Simulation summary

| Compound | Case | Functional | Remark | Result |
|---|---|---|---|---|
| freestanding Hf0.5Zr0.5O2 membrane with (111) faces and 5 cation layers, derived from the monoclinic P21/c polymorph | Hf and Zr in alternate planes, with 1 HCl taken up on each face per 49 Å² cell | one-shot HSE06 on r2SCAN+rVV10 orbitals and geometries | not checked against measurements; sensitive to the arrangement of H; the k-mesh can miss a band edge | ionization potential (IP) at the face with the higher vacuum level 8.47 eV; IP (surface with the lower vacuum level) 8.44 eV; EA (higher-vacuum-level surface) 3.21 eV; χ (surface with lower E_vac) 3.19 eV; calculated energy band gap (counting any surface states) 5.25 eV |
| free-standing ZrO2 slab (parent phase: polar orthorhombic Pca21, orientation: (101), cation layers: 8) | polar axis c, with 1 × (F⁻ added on the positive face and O replaced by F on the negative face) per 37 Å² cell | one-shot HSE06 on r2SCAN+rVV10 orbitals and geometries | not checked against measurements; the k-mesh can miss a band edge | ionization potential (IP) on the positive-polarization side 7.54 eV; ionization energy of the negative polar surface 8.22 eV; EA of the positively polarized surface 2.20 eV; electron affinity (EA) on the face with negative polarisation charge 2.87 eV; calculated energy band gap (counting any surface states) 5.34 eV |
| 4-cation-layer unsupported (110) slab of polar Pmn2_1 HfO2 | indexed on a 3.4 × 5.1 × 3.8 Å cell, bare | r2SCAN+rVV10 | not checked against measurements; the k-mesh can miss a band edge | two-surface average ionization energy (IE) 6.85 eV; average electron affinity (EA) of the top and bottom surfaces 2.79 eV; calculated energy band gap (counting any surface states) 4.07 eV |
| free-standing (0001) film of 9 cation layers cut from layered hexagonal (P63/mmc) AlN | indexed on a 3.3 × 3.3 × 4.1 Å cell, bare | one-shot HSE06 on r2SCAN+rVV10 orbitals and geometries | not checked against measurements; the k-mesh can miss a band edge | two-surface average ionization energy (IE) 5.89 eV; average electron affinity (EA) of the top and bottom surfaces 1.44 eV; calculated energy band gap (counting any surface states) 4.45 eV |
| freestanding HfO2 membrane with (-111) faces and 6 cation layers, derived from the monoclinic P21/c polymorph | bare, doped with 1 Ti for Hf per 44 Å² cell, dopants in the second cation layer | r2SCAN+rVV10 | not checked against measurements; the k-mesh can miss a band edge | ionisation energy at the face closer to the dopants 6.82 eV; ionization energy at the surface far from the dopants 6.78 eV; surface electron affinity on the side of the slab closer to the dopants 3.88 eV; electron affinity (E_vac − E_C), far face 3.84 eV; calculated energy band gap (counting any surface states) 2.94 eV |
| a free-standing (10-10) film of 6 cation layers cut from wurtzite (P63mc) ZnO | 2×1 cell, with 1 × (3 O replaced by 2 N) on each face per 34 Å² cell | one-shot HSE06 on r2SCAN+rVV10 orbitals and geometries | this method missed its lab check; the k-mesh can miss a band edge | IE from the bulk valence band edge (two-face mean) 6.74 eV |
| substrate-free GeO2 film (tetragonal rutile, P42/mnm) with (110) orientation and 3 layers of cations | bare | HSE06 on r2SCAN+rVV10 geometries | this method missed its lab check; the k-mesh can miss a band edge | IE from the bulk valence band edge (two-face mean) 9.42 eV |
| substrate-free TiO2 film (tetragonal rutile, P42/mnm) with (001) orientation and 12 layers of cations | bare | one-shot HSE06 on r2SCAN+rVV10 orbitals and geometries | this method missed its lab check; the k-mesh can miss a band edge | IE from the bulk valence band edge (two-face mean) 6.64 eV |